Relaxed structures from a DFT study of Al(N(CH3)2)3 adsorbed on Al-terminated RuAl(100) precovered with 11.2 F per nm²

They can include metastable forms and reference structures, such as a clean host or a free molecule. Learned potentials proposed many of the starting structures, and made any amorphous part.

A slab (Al73C6F18H18N3Ru54), relaxed in rev-vdW-DF2 with the first 72 atoms held:
172
Lattice="12.6974 0 0 0 12.6974 0 0 0 27.5" pbc="T T F"
Al 0 0 6
Al 4.233 0 6
Al 8.465 0 6
Al 2.116 2.116 6
Al 6.349 2.116 6
Al 10.581 2.116 6
Al 0 4.233 6
Al 4.233 4.233 6
Al 8.465 4.233 6
Al 2.116 6.349 6
Al 6.349 6.349 6
Al 10.581 6.349 6
Al 0 8.465 6
Al 4.233 8.465 6
Al 8.465 8.465 6
Al 2.116 10.581 6
Al 6.349 10.581 6
Al 10.581 10.581 6
Ru 2.116 0 7.496
Ru 6.349 0 7.496
Ru 10.581 0 7.496
Ru 0 2.116 7.496
Ru 4.233 2.116 7.496
Ru 8.465 2.116 7.496
Ru 2.116 4.233 7.496
Ru 6.349 4.233 7.496
Ru 10.581 4.233 7.496
Ru 0 6.349 7.496
Ru 4.233 6.349 7.496
Ru 8.465 6.349 7.496
Ru 2.116 8.465 7.496
Ru 6.349 8.465 7.496
Ru 10.581 8.465 7.496
Ru 0 10.581 7.496
Ru 4.233 10.581 7.496
Ru 8.465 10.581 7.496
Al 0 0 8.993
Al 4.233 0 8.993
Al 8.465 0 8.993
Al 2.116 2.116 8.993
Al 6.349 2.116 8.993
Al 10.581 2.116 8.993
Al 0 4.233 8.993
Al 4.233 4.233 8.993
Al 8.465 4.233 8.993
Al 2.116 6.349 8.993
Al 6.349 6.349 8.993
Al 10.581 6.349 8.993
Al 0 8.465 8.993
Al 4.233 8.465 8.993
Al 8.465 8.465 8.993
Al 2.116 10.581 8.993
Al 6.349 10.581 8.993
Al 10.581 10.581 8.993
Ru 2.116 0 10.489
Ru 6.349 0 10.489
Ru 10.581 0 10.489
Ru 0 2.116 10.489
Ru 4.233 2.116 10.489
Ru 8.465 2.116 10.489
Ru 2.116 4.233 10.489
Ru 6.349 4.233 10.489
Ru 10.581 4.233 10.489
Ru 0 6.349 10.489
Ru 4.233 6.349 10.489
Ru 8.465 6.349 10.489
Ru 2.116 8.465 10.489
Ru 6.349 8.465 10.489
Ru 10.581 8.465 10.489
Ru 0 10.581 10.489
Ru 4.233 10.581 10.489
Ru 8.465 10.581 10.489
Al 8.451 8.431 11.924
Al 10.595 10.593 11.946
Al 0.037 0.048 11.979
Al 4.246 0.022 12.007
Al 2.133 2.132 12.002
Al 6.334 2.096 11.995
Al 10.582 2.113 11.978
Al -0.001 4.239 11.97
Al 4.215 4.223 12.011
Al 8.438 4.187 11.976
Al 2.116 6.34 11.955
Al 6.314 6.329 11.974
Al 10.585 6.349 11.952
Al 4.237 8.472 11.981
Al 12.666 8.482 11.97
Al 2.158 10.613 11.977
Al 6.361 10.6 11.954
Al 8.464 12.657 12.001
Ru 8.485 6.326 13.418
Ru 12.678 6.373 13.432
Ru 2.1 8.452 13.411
Ru 6.366 8.506 13.429
Ru 0.01 10.611 13.428
Ru 2.144 0.013 13.541
Ru 10.602 0 13.456
Ru 8.464 2.032 13.507
Ru 0.002 2.196 13.517
Ru 6.331 4.217 13.521
Ru 10.574 4.228 13.454
Ru 2.064 4.307 13.535
Ru 4.165 6.36 13.532
Ru 10.504 8.491 13.465
Ru 8.511 10.465 13.456
Ru 4.314 10.602 13.525
Ru 6.38 12.631 13.546
Ru 4.236 2.123 13.567
Al 6.336 6.34 14.778
Al 2.126 10.573 14.84
Al 0.029 0.035 14.892
Al 2.129 2.143 14.902
Al 6.348 2.105 14.894
Al 8.455 4.203 14.876
Al 4.232 4.267 15.026
Al 10.508 6.388 14.984
Al 4.224 8.494 15.017
Al 12.651 8.57 14.978
Al 10.708 10.553 15.02
Al 4.206 0 15.07
Al 10.583 2.113 15.07
Al 12.458 4.325 15.244
Al 1.991 6.539 15.207
Al 8.331 8.148 15.246
Al 6.499 10.439 15.216
Al 8.718 12.587 15.226
F 1.187 5.075 16.182
F 0.766 7.561 16.244
F 11.664 9.522 16.242
F 7.297 11.909 16.201
F 9.497 1.236 16.31
F 11.667 2.992 16.322
F 11.408 5.528 16.287
F 7.042 7.022 16.273
F 3.323 7.439 16.278
F 9.635 7.42 16.303
F 5.193 9.489 16.281
F 7.751 9.471 16.311
F 9.777 11.392 16.297
F 2.008 10.027 16.445
F 12.513 0.054 16.574
F 8.61 4.177 16.566
F 6.04 2.056 16.699
F 2.473 2.281 16.697
H 6.483 4.421 16.934
N 4.339 4.131 17.025
H 1.953 12.688 17.037
N 4.114 0.212 17.067
Al 4.27 2.171 17.405
C 5.615 4.721 17.525
H 5.539 5.818 17.537
H 3.22 5.818 17.747
C 2.815 12.455 17.665
H 2.333 4.268 17.818
H 5.162 11.172 17.767
H 2.84 11.372 17.825
H 6.133 12.676 17.802
C 3.309 4.74 17.929
C 5.138 12.255 17.946
H 2.67 0.245 18.64
H 5.794 4.397 18.563
H 3.646 4.611 18.967
H 4.844 12.409 18.994
N 4.362 2.204 19.244
H 6.477 2.106 19.296
H 2.277 2.344 19.573
C 5.611 2.144 19.974
C 3.221 2.266 20.131
H 5.661 1.251 20.633
H 5.738 3.027 20.635
H 3.156 1.367 20.781
H 3.281 3.14 20.813

A slab (Al73C6F18H18N3Ru54), relaxed in rev-vdW-DF2 with the first 72 atoms held:
172
Lattice="12.6974 0 0 0 12.6974 0 0 0 27.5" pbc="T T F"
Al 0 0 6
Al 4.233 0 6
Al 8.465 0 6
Al 2.116 2.116 6
Al 6.349 2.116 6
Al 10.581 2.116 6
Al 0 4.233 6
Al 4.233 4.233 6
Al 8.465 4.233 6
Al 2.116 6.349 6
Al 6.349 6.349 6
Al 10.581 6.349 6
Al 0 8.465 6
Al 4.233 8.465 6
Al 8.465 8.465 6
Al 2.116 10.581 6
Al 6.349 10.581 6
Al 10.581 10.581 6
Ru 2.116 0 7.496
Ru 6.349 0 7.496
Ru 10.581 0 7.496
Ru 0 2.116 7.496
Ru 4.233 2.116 7.496
Ru 8.465 2.116 7.496
Ru 2.116 4.233 7.496
Ru 6.349 4.233 7.496
Ru 10.581 4.233 7.496
Ru 0 6.349 7.496
Ru 4.233 6.349 7.496
Ru 8.465 6.349 7.496
Ru 2.116 8.465 7.496
Ru 6.349 8.465 7.496
Ru 10.581 8.465 7.496
Ru 0 10.581 7.496
Ru 4.233 10.581 7.496
Ru 8.465 10.581 7.496
Al 0 0 8.993
Al 4.233 0 8.993
Al 8.465 0 8.993
Al 2.116 2.116 8.993
Al 6.349 2.116 8.993
Al 10.581 2.116 8.993
Al 0 4.233 8.993
Al 4.233 4.233 8.993
Al 8.465 4.233 8.993
Al 2.116 6.349 8.993
Al 6.349 6.349 8.993
Al 10.581 6.349 8.993
Al 0 8.465 8.993
Al 4.233 8.465 8.993
Al 8.465 8.465 8.993
Al 2.116 10.581 8.993
Al 6.349 10.581 8.993
Al 10.581 10.581 8.993
Ru 2.116 0 10.489
Ru 6.349 0 10.489
Ru 10.581 0 10.489
Ru 0 2.116 10.489
Ru 4.233 2.116 10.489
Ru 8.465 2.116 10.489
Ru 2.116 4.233 10.489
Ru 6.349 4.233 10.489
Ru 10.581 4.233 10.489
Ru 0 6.349 10.489
Ru 4.233 6.349 10.489
Ru 8.465 6.349 10.489
Ru 2.116 8.465 10.489
Ru 6.349 8.465 10.489
Ru 10.581 8.465 10.489
Ru 0 10.581 10.489
Ru 4.233 10.581 10.489
Ru 8.465 10.581 10.489
Al 8.451 8.431 11.924
Al 10.595 10.593 11.946
Al 0.037 0.048 11.98
Al 4.246 0.022 12.007
Al 2.133 2.132 12.002
Al 6.334 2.096 11.995
Al 10.582 2.113 11.978
Al -0.001 4.239 11.971
Al 4.215 4.223 12.011
Al 8.438 4.187 11.976
Al 2.116 6.34 11.955
Al 6.314 6.329 11.974
Al 10.585 6.35 11.952
Al 4.237 8.472 11.981
Al 12.666 8.482 11.971
Al 2.158 10.613 11.977
Al 6.361 10.6 11.954
Al 8.464 12.657 12.001
Ru 8.485 6.326 13.418
Ru 12.678 6.373 13.432
Ru 2.1 8.452 13.411
Ru 6.366 8.506 13.43
Ru 0.011 10.611 13.428
Ru 2.145 0.012 13.541
Ru 10.602 0 13.456
Ru 8.464 2.032 13.506
Ru 0.003 2.196 13.518
Ru 6.331 4.218 13.521
Ru 10.573 4.228 13.454
Ru 2.064 4.306 13.535
Ru 4.164 6.36 13.532
Ru 10.504 8.491 13.465
Ru 8.511 10.465 13.455
Ru 4.314 10.601 13.525
Ru 6.381 12.631 13.546
Ru 4.236 2.123 13.566
Al 6.335 6.341 14.778
Al 2.126 10.573 14.84
Al 0.029 0.035 14.893
Al 2.129 2.142 14.902
Al 6.348 2.105 14.893
Al 8.454 4.203 14.876
Al 4.231 4.267 15.026
Al 10.508 6.388 14.984
Al 4.224 8.493 15.018
Al 12.651 8.57 14.978
Al 10.708 10.553 15.02
Al 4.207 -0.001 15.07
Al 10.583 2.113 15.069
Al 12.457 4.326 15.244
Al 1.99 6.539 15.208
Al 8.331 8.148 15.246
Al 6.5 10.44 15.215
Al 8.718 12.587 15.226
F 1.186 5.075 16.183
F 0.766 7.562 16.244
F 11.664 9.523 16.242
F 7.296 11.908 16.199
F 9.496 1.236 16.309
F 11.666 2.992 16.322
F 11.407 5.528 16.287
F 7.042 7.023 16.273
F 3.323 7.438 16.279
F 9.634 7.42 16.303
F 5.192 9.49 16.281
F 7.751 9.472 16.311
F 9.776 11.393 16.297
F 2.008 10.027 16.446
F 12.515 0.054 16.575
F 8.608 4.177 16.566
F 6.042 2.058 16.697
F 2.474 2.278 16.697
H 6.481 4.425 16.936
N 4.337 4.131 17.026
H 1.958 12.682 17.037
N 4.118 0.212 17.068
Al 4.273 2.171 17.406
C 5.611 4.724 17.525
H 5.532 5.822 17.535
H 3.213 5.815 17.749
C 2.82 12.452 17.665
H 2.33 4.262 17.819
H 5.173 11.175 17.768
H 2.848 11.37 17.829
H 6.137 12.683 17.804
C 3.305 4.736 17.93
C 5.143 12.258 17.947
H 2.672 0.243 18.64
H 5.789 4.404 18.564
H 3.643 4.607 18.968
H 4.848 12.41 18.995
N 4.373 2.204 19.244
H 6.488 2.114 19.283
H 2.29 2.337 19.588
C 5.627 2.147 19.966
C 3.238 2.256 20.139
H 5.684 1.252 20.622
H 5.755 3.028 20.629
H 3.178 1.353 20.782
H 3.3 3.126 20.828

A slab (Al73C6F18H18N3Ru54), relaxed in rev-vdW-DF2 with the first 72 atoms held:
172
Lattice="12.6974 0 0 0 12.6974 0 0 0 27.5" pbc="T T F"
Al 0 0 6
Al 4.233 0 6
Al 8.465 0 6
Al 2.116 2.116 6
Al 6.349 2.116 6
Al 10.581 2.116 6
Al 0 4.233 6
Al 4.233 4.233 6
Al 8.465 4.233 6
Al 2.116 6.349 6
Al 6.349 6.349 6
Al 10.581 6.349 6
Al 0 8.465 6
Al 4.233 8.465 6
Al 8.465 8.465 6
Al 2.116 10.581 6
Al 6.349 10.581 6
Al 10.581 10.581 6
Ru 2.116 0 7.496
Ru 6.349 0 7.496
Ru 10.581 0 7.496
Ru 0 2.116 7.496
Ru 4.233 2.116 7.496
Ru 8.465 2.116 7.496
Ru 2.116 4.233 7.496
Ru 6.349 4.233 7.496
Ru 10.581 4.233 7.496
Ru 0 6.349 7.496
Ru 4.233 6.349 7.496
Ru 8.465 6.349 7.496
Ru 2.116 8.465 7.496
Ru 6.349 8.465 7.496
Ru 10.581 8.465 7.496
Ru 0 10.581 7.496
Ru 4.233 10.581 7.496
Ru 8.465 10.581 7.496
Al 0 0 8.993
Al 4.233 0 8.993
Al 8.465 0 8.993
Al 2.116 2.116 8.993
Al 6.349 2.116 8.993
Al 10.581 2.116 8.993
Al 0 4.233 8.993
Al 4.233 4.233 8.993
Al 8.465 4.233 8.993
Al 2.116 6.349 8.993
Al 6.349 6.349 8.993
Al 10.581 6.349 8.993
Al 0 8.465 8.993
Al 4.233 8.465 8.993
Al 8.465 8.465 8.993
Al 2.116 10.581 8.993
Al 6.349 10.581 8.993
Al 10.581 10.581 8.993
Ru 2.116 0 10.489
Ru 6.349 0 10.489
Ru 10.581 0 10.489
Ru 0 2.116 10.489
Ru 4.233 2.116 10.489
Ru 8.465 2.116 10.489
Ru 2.116 4.233 10.489
Ru 6.349 4.233 10.489
Ru 10.581 4.233 10.489
Ru 0 6.349 10.489
Ru 4.233 6.349 10.489
Ru 8.465 6.349 10.489
Ru 2.116 8.465 10.489
Ru 6.349 8.465 10.489
Ru 10.581 8.465 10.489
Ru 0 10.581 10.489
Ru 4.233 10.581 10.489
Ru 8.465 10.581 10.489
Al 2.082 2.074 11.937
Al 4.233 4.221 11.937
Al 4.247 12.665 11.949
Al 8.478 0 11.976
Al 6.317 2.098 11.953
Al 10.58 2.156 11.968
Al 0.017 4.255 11.951
Al 8.523 4.303 11.972
Al 2.106 6.315 12.01
Al 6.394 6.375 11.969
Al 10.606 6.394 11.995
Al 4.238 8.437 11.965
Al 12.695 8.445 12.014
Al 8.477 8.524 12.011
Al 2.065 10.531 11.967
Al 6.345 10.561 11.985
Al 10.533 10.598 12.035
Al 12.691 12.684 11.964
Ru 6.337 0 13.426
Ru 4.148 2.092 13.445
Ru 8.449 2.2 13.395
Ru 12.669 2.166 13.45
Ru 2.154 4.116 13.443
Ru 6.357 4.219 13.384
Ru 4.269 6.311 13.438
Ru 2.16 12.657 13.419
Ru 10.585 0.094 13.486
Ru 10.687 4.293 13.518
Ru 8.51 6.4 13.518
Ru 2.167 8.385 13.535
Ru 6.332 8.465 13.495
Ru 4.166 10.511 13.451
Ru 12.663 10.577 13.524
Ru 0.022 6.29 13.569
Ru 10.571 8.495 13.57
Ru 8.347 10.72 13.693
Al 0.025 12.689 14.786
Al 6.324 2.11 14.919
Al 8.441 4.319 14.935
Al 8.454 8.531 14.914
Al 12.693 8.472 14.897
Al 2.077 10.543 14.915
Al 8.498 0.259 15.007
Al 4.338 4.106 14.967
Al 6.433 6.276 14.951
Al 10.535 10.66 14.992
Al 4.219 12.646 14.971
Al 10.572 6.391 15.091
Al 6.106 10.559 15.055
Al 10.479 2.373 15.204
Al 0.247 4.077 15.229
Al 2.343 6.189 15.181
Al 2.057 1.72 15.253
Al 4.393 8.241 15.289
F 9.877 0.98 16.238
F 7.286 1.109 16.186
F 5.354 3.046 16.191
F 7.206 5.059 16.154
F 1.018 5.472 16.25
F 5.396 11.917 16.195
F 0.723 0.657 16.29
F 3.356 0.914 16.311
F 1.578 3.069 16.295
F 11.75 3.172 16.346
F 9.227 3.414 16.282
F 3.522 5.021 16.26
F 5.538 7.027 16.312
F 2.998 7.553 16.318
F 5.231 9.48 16.353
F 2.156 10.552 16.608
F 8.765 8.576 16.724
F 12.332 8.55 16.7
N 10.509 10.555 16.968
N 10.514 6.617 17.111
H 8.378 10.816 17.15
H 12.632 10.865 17.219
H 8.373 6.446 17.319
Al 10.565 8.595 17.408
H 11.609 12.315 17.48
C 11.676 11.226 17.616
H 12.583 6.486 17.706
C 9.304 11.114 17.654
H 9.359 12.21 17.695
H 11.673 4.95 17.807
H 9.292 5.004 17.814
C 9.287 6.101 17.795
C 11.618 6.039 17.94
H 9.268 10.752 18.693
H 11.659 11.028 18.7
H 9.289 6.452 18.838
H 11.396 6.232 19
N 10.646 8.678 19.241
H 0.064 8.736 19.285
H 8.558 8.633 19.581
C 11.899 8.718 19.967
C 9.508 8.665 20.135
H 12.017 7.837 20.634
H 11.966 9.614 20.619
H 9.528 7.787 20.816
H 9.488 9.563 20.788

A slab (Al72F18Ru54), relaxed in rev-vdW-DF2 with the first 72 atoms held:
144
Lattice="12.6974 0 0 0 12.6974 0 0 0 27.5" pbc="T T F"
Al 0 0 6
Al 4.233 0 6
Al 8.465 0 6
Al 2.116 2.116 6
Al 6.349 2.116 6
Al 10.581 2.116 6
Al 0 4.233 6
Al 4.233 4.233 6
Al 8.465 4.233 6
Al 2.116 6.349 6
Al 6.349 6.349 6
Al 10.581 6.349 6
Al 0 8.465 6
Al 4.233 8.465 6
Al 8.465 8.465 6
Al 2.116 10.581 6
Al 6.349 10.581 6
Al 10.581 10.581 6
Ru 2.116 0 7.496
Ru 6.349 0 7.496
Ru 10.581 0 7.496
Ru 0 2.116 7.496
Ru 4.233 2.116 7.496
Ru 8.465 2.116 7.496
Ru 2.116 4.233 7.496
Ru 6.349 4.233 7.496
Ru 10.581 4.233 7.496
Ru 0 6.349 7.496
Ru 4.233 6.349 7.496
Ru 8.465 6.349 7.496
Ru 2.116 8.465 7.496
Ru 6.349 8.465 7.496
Ru 10.581 8.465 7.496
Ru 0 10.581 7.496
Ru 4.233 10.581 7.496
Ru 8.465 10.581 7.496
Al 0 0 8.993
Al 4.233 0 8.993
Al 8.465 0 8.993
Al 2.116 2.116 8.993
Al 6.349 2.116 8.993
Al 10.581 2.116 8.993
Al 0 4.233 8.993
Al 4.233 4.233 8.993
Al 8.465 4.233 8.993
Al 2.116 6.349 8.993
Al 6.349 6.349 8.993
Al 10.581 6.349 8.993
Al 0 8.465 8.993
Al 4.233 8.465 8.993
Al 8.465 8.465 8.993
Al 2.116 10.581 8.993
Al 6.349 10.581 8.993
Al 10.581 10.581 8.993
Ru 2.116 0 10.489
Ru 6.349 0 10.489
Ru 10.581 0 10.489
Ru 0 2.116 10.489
Ru 4.233 2.116 10.489
Ru 8.465 2.116 10.489
Ru 2.116 4.233 10.489
Ru 6.349 4.233 10.489
Ru 10.581 4.233 10.489
Ru 0 6.349 10.489
Ru 4.233 6.349 10.489
Ru 8.465 6.349 10.489
Ru 2.116 8.465 10.489
Ru 6.349 8.465 10.489
Ru 10.581 8.465 10.489
Ru 0 10.581 10.489
Ru 4.233 10.581 10.489
Ru 8.465 10.581 10.489
Al 12.688 4.246 11.946
Al 8.442 8.432 11.926
Al 0.01 0.038 11.979
Al 2.115 2.138 11.991
Al 6.35 2.097 11.984
Al 10.577 2.112 11.975
Al 4.215 4.247 11.97
Al 8.461 4.197 11.98
Al 6.318 6.341 11.983
Al 2.114 6.36 11.965
Al 10.592 6.352 11.968
Al 4.233 8.462 11.974
Al 12.671 8.475 11.991
Al 2.148 10.596 11.981
Al 6.366 10.592 11.957
Al 10.599 10.593 11.958
Al 4.25 12.694 11.965
Al 8.48 12.651 11.98
Ru 8.486 6.337 13.437
Ru 2.111 0.017 13.497
Ru 10.575 0.007 13.469
Ru 8.47 2.028 13.504
Ru 4.234 2.121 13.48
Ru 12.683 2.203 13.506
Ru 6.362 4.212 13.498
Ru 10.604 4.222 13.467
Ru 2.011 4.304 13.52
Ru -0.001 6.356 13.465
Ru 4.164 6.391 13.534
Ru 2.105 8.468 13.472
Ru 6.367 8.51 13.469
Ru 10.485 8.499 13.478
Ru 8.505 10.456 13.482
Ru 0.017 10.605 13.453
Ru 4.309 10.553 13.498
Ru 6.445 12.641 13.523
Al 4.247 0 14.731
Al 4.213 4.239 14.732
Al 6.313 6.303 14.81
Al 0.025 0.035 14.901
Al 2.143 2.115 14.939
Al 6.324 2.124 14.949
Al 8.461 4.211 14.889
Al 2.139 10.618 14.904
Al 10.521 6.373 15.006
Al 12.634 8.56 14.993
Al 10.705 10.576 15.049
Al 10.581 2.116 15.095
Al 4.222 8.498 15.087
Al 12.559 4.342 15.334
Al 2.015 6.576 15.319
Al 8.282 8.074 15.332
Al 6.486 10.438 15.294
Al 8.636 12.579 15.3
F 9.472 1.239 16.298
F 11.694 2.994 16.307
F 1.319 5.128 16.277
F 11.481 5.537 16.299
F 6.987 6.94 16.331
F 3.36 7.412 16.349
F 9.634 7.378 16.33
F 0.793 7.643 16.297
F 11.63 9.523 16.251
F 5.173 9.553 16.313
F 9.708 11.39 16.304
F 7.178 11.88 16.274
F 7.742 9.429 16.352
F 6.259 1.993 16.622
F 2.152 2.302 16.61
F 8.69 4.249 16.556
F 2.266 10.421 16.572
F 12.407 12.692 16.552
